{"formula": "Cu2Co3", "sg": "Immm", "xc": "LDA", "average volume per atom [Å³/atom]": 10.4}